Within DFT-HSE06, Ti on Si's site in beta-Si3N4 in P63/m (net spin 0 μB at charge 0 and 1 μB at charge -1) (remark: such barriers missed their lab check, and real ones can be far lower) is found to have an Eb,n (classical, CC diagram, q = 0 before capture) of 0.76 eV and an electron capture barrier from Marcus theory (initial charge state 0) of 0.65 eV.